According to r2SCAN+rVV10, AgGaTeSe (space group I2₁2₁2₁, orthorhombic) has a me* of 0.10 m₀.

According to r2SCAN meta-GGA, NdMoBO₆ (space group P2₁/c, monoclinic) has a me* of 5.20 m₀.

According to r2SCAN+rVV10, ScPSe₃S (space group P1̄, triclinic) has a me* of 0.94 m₀.

At the r2SCAN+rVV10 level, Rb₂KLuCl₆ (space group Fm3̄m, cubic) shows a me* of 0.46 m₀.

At the r2SCAN meta-GGA level, BaSrCr₂O₈ (space group R3̄, rhombohedral) shows a me* of 11.00 m₀.

At the r2SCAN+U level, Na₂NiSnF₈ (space group Cmmm, orthorhombic) shows a me* of 0.82 m₀.

At the r2SCAN meta-GGA level, CsCoHfS₃ (space group P2₁/m, monoclinic) shows a me* of 0.72 m₀.

At the r2SCAN+rVV10 level, Na3GaAs2 (space group Ibam) shows a me* of 0.58 m₀.

According to r2SCAN+rVV10, Hg₄GeS₆ (space group Cc, monoclinic) has a me* of 0.12 m₀.

According to r2SCAN+rVV10, antifluorite dilithium polonide has a me* of 0.34 m₀.

According to r2SCAN+U, AgMnPO4 (space group P-1) has a me* of 0.54 m₀.

At the r2SCAN meta-GGA level, TbPaMoO6 (space group P42nm) shows a me* of 11.00 m₀.

According to r2SCAN+U, Rb₂CuNiO₄ (space group Fdd2, orthorhombic) has a me* of 2.00 m₀.

At the r2SCAN meta-GGA level, MgRh₂O₄ (space group Pnma, orthorhombic) shows a me* of 1.40 m₀.

According to r2SCAN meta-GGA, Y₂BiSbO₈ (space group Cmmm, orthorhombic) has a me* of 0.35 m₀.

At the r2SCAN+U level, Cr₂Ti₅O₁₃ (space group P1̄, triclinic) shows a me* of 2.00 m₀.

At the r2SCAN+U level, LiCd2MoF8 (space group Cmmm) shows a me* of 0.58 m₀.

According to r2SCAN+rVV10, KMgRuCl₆ (space group P312, trigonal) has a me* of 30.00 m₀.

At the r2SCAN+U level, LiCaWF₈ (space group I4̄, tetragonal) shows a me* of 5.90 m₀.

At the r2SCAN+rVV10 level, La₃AlS₆ (space group Cmc2₁, orthorhombic) shows a me* of 1.10 m₀.

According to r2SCAN meta-GGA, Rb₂CeCuF₈ (space group P1̄, triclinic) has a me* of 19.00 m₀.

At the r2SCAN+rVV10 level, C₇H₈N₂O₈ (space group P1̄, triclinic) shows a me* of 6.50 m₀.

At the r2SCAN meta-GGA level, CaAu₂O₄ (space group I4₁/a, tetragonal) shows a me* of 2.50 m₀.

At the r2SCAN+U level, CrTiAsO₆ (space group P3̄1c, trigonal) shows a me* of 3.40 m₀.

At the r2SCAN+rVV10 level, N3H13S2O8 (space group C2/c) shows a me* of 0.52 m₀.

At the r2SCAN+rVV10 level, Ag₃IBr₂ (space group Imm2, orthorhombic) shows a me* of 0.23 m₀.

According to r2SCAN+rVV10, FrLiMnS₂ (space group I4̄m2, tetragonal) has a me* of 1.90 m₀.

According to r2SCAN meta-GGA, Ra2AgF6 (space group Cmce) has a me* of 5.00 m₀.

According to r2SCAN meta-GGA, Fr₂PdC₂ (space group P3̄m1, trigonal) has a me* of 0.48 m₀.

According to r2SCAN+rVV10, CsNaRuBr₆ (space group C2, monoclinic) has a me* of 30.00 m₀.

At the r2SCAN+rVV10 level, C₂₆H₂₈N₆ (space group P1̄, triclinic) shows a me* of 4.80 m₀.

At the r2SCAN+U+rVV10 level, CsLiMoBr6 (space group C2) shows a me* of 12.00 m₀.